MoWS2Se2 (Pm); SevenNet-l3i5+D3(BJ) (machine-learned potential); shear modulus (Hill average): 23.54 GPa; Young's modulus (Hill average): 61.90 GPa
Nb2AsP (Imm2); PBEsol; shear modulus (Hill average): 108.0 GPa; Young's modulus (Hill average): 272.4 GPa
WZrC (P3m1); PET-MAD-S 1.6 (machine-learned potential); shear modulus (Hill average): 57.67 GPa; Young's modulus (Hill average): 158.4 GPa; elastic constant C11: 377.1 GPa; elastic constant C12: 107.6 GPa; elastic constant C13: 132.7 GPa; elastic constant C33: 378.8 GPa
SnHfGeSi3N8 (Pm); PET-MAD-S 1.6+D3(BJ) (machine-learned potential); shear modulus (Hill average): 60.33 GPa; Young's modulus (Hill average): 158.1 GPa; highest zone-centre vibration of the computed cell: 1056 cm⁻¹; energy of mixing from Sn2GeSi3N8 and Hf2GeSi3N8 in the Pm structure: 9.892 meV/atom